First-principles data

1. Ti4O (Pmmm): r2SCAN density of states within about 0.4 eV of the Fermi level 0.653 states/eV per atom
2. LaN2 (I4/mmm, No. 139), C replacing N (CN), 6.25% C-doped: vdW-DF-cx density of states within about 0.4 eV of the Fermi level 0.552 states/eV per atom
3. Fe3Ni2Y (P6/mmm, No. 191), neutral Y-on-Fe antisite (YFe), simulation box of 36 atoms: PBEsol density of states within about 0.4 eV of the Fermi level 1.113 states/eV per atom, spin polarisation near the Fermi level -32.40 %, net spin moment of the cell 37.88 μB, largest spin moment on one atom 2.253 μB
4. AuGa (Pnma, No. 62), Si replacing Ga (SiGa), 25% Si-doped: TPSS density of states within about 0.4 eV of the Fermi level 0.290 states/eV per atom
5. ScZnIn2 (P4/mmm): PBEsol density of states within about 0.4 eV of the Fermi level 0.389 states/eV per atom
6. hexagonal close-packed Ru, Mn on a lattice site (MnRu), 1/36 substitution: HSE06 density of states within about 0.4 eV of the Fermi level 0.606 states/eV per atom
7. GaP3Se4Y8 (R-3m, No. 166), neutral P vacancy defect (VP), simulation box of 32 atoms: rev-vdW-DF2 density of states within about 0.4 eV of the Fermi level 0.363 states/eV per atom
8. ScTe (P63/mmc, No. 194), Au replacing Sc (AuSc), 1/16 substitution: r²SCAN+SOC density of states within about 0.4 eV of the Fermi level 0.642 states/eV per atom